Calculated properties

Crystal & Symmetry & Functional & Mean ε2 over 800–2500 nm (interband only, no Drude term) \\
\hline
Hf1 Sb1 Ta2 & Cmcm & DFT-r2SCAN & 38 \\
As4 Rh6 Zn1 & P-6m2 & DFT-r2SCAN & 32 \\
TiRhZn6 & P-6m2 & DFT-r2SCAN & 33 \\
La1 Ru2 Sn2 Y1 & Cm & DFT-r2SCAN & 31 \\
Zr3Ni7P4 & C2/m & DFT-r2SCAN & 32 \\
MnPd2Cu & I4/mmm & DFT-r2SCAN & 21 \\
Ge3 Nb1 Pt4 Y2 & P-4m2 & DFT-r2SCAN & 24 \\
Nb1 Ni2 Te3 & P2$_{1}$/m & r²SCAN+rVV10 & 13 \\
Au8 Cu1 Sn2 & Immm & DFT-r2SCAN & 54 \\
Sr2Sn3 & Immm & DFT-r2SCAN & 18 \\
Ge1 Ni1 Si1 Zr2 & C2/m & DFT-r2SCAN & 29 \\
Ca1 Ga4 & I4/mmm & DFT-r2SCAN & 21 \\
Y3NiGa3Ge2 & P-62m & DFT-r2SCAN & 21 \\
Ge8 Ni1 Sc4 & Pmm2 & DFT-r2SCAN & 39 \\
Ag1 In1 Sc2 & P4/mmm & DFT-r2SCAN & 17 \\
Zr$_{2}$BS MAX phase & - & DFT-r2SCAN & 7.4 \\
Ag6 Ge1 Mg1 & P4/mmm & DFT-r2SCAN & 41 \\
Cu1 Ni1 Ti2 & P4/mmm & DFT-r2SCAN & 38 \\
Co1 Fe6 V1 & P4/mmm & DFT-r2SCAN & 37 \\
Ge1 Sc1 Te1 & P4/nmm & DFT-r2SCAN & 18 \\
Ir4 Nb3 Zn1 & P4/mmm & DFT-r2SCAN & 21 \\
Al1 Au2 Ta1 & P4mm & DFT-r2SCAN & 32 \\
Sr7Sb3N2 & I4/mmm & r²SCAN+rVV10 & 4.1 \\
Hf3 Mg1 & I4/mmm & DFT-r2SCAN & 50 \\
Au1 La2 Pd1 Pt1 & P2$_{1}$/m & DFT-r2SCAN & 34 \\
Th2NbB6C3 & P6/mmm & DFT-r2SCAN & 32 \\
Ca4 Ga3 Si1 & Pmm2 & DFT-r2SCAN & 14 \\
Cd1 La1 Mg1 Ni1 & Cmc2$_{1}$ & DFT-r2SCAN & 29 \\
MgAu5 & C2/m & DFT-r2SCAN & 29 \\
ordered Ta$_{1.5}$Nb$_{0.5}$Os & Cmmm & DFT-r2SCAN & 40 \\
Ge2 Si2 Sr3 & C2/m & DFT-r2SCAN & 16 \\
In3 La2 Rh1 & Pmm2 & DFT-r2SCAN & 32 \\